DFT results

AlGa2N3 in Cmcm was studied in rev-vdW-DF2, where its ρ equals 5.296 g cm⁻³, its mean NN distance equals 1.901 Å, its lattice parameter a equals 3.313 Å, its b equals 17.21 Å, its lattice parameter c equals 4.586 Å and its average distance from the Ga site to its 3 nearest neighbors equals 1.927 Å.

Within PBE, Cu3AsSe4 in I-42m (-1.5% uniaxial strain along [001]) is found to have an average DOS within approximately ±0.2 eV of the Fermi level of 0.345 states/eV per atom.

A 2D form of VSSe (under an in-plane biaxial strain of +0.5%) was studied in PBE (remark: doubtful), where its EA equals 5.76 eV.

Within PBE+D3, cubic RbBi₂ in Fd3̄m is found to have a volume of 37.7 Å^3/atom.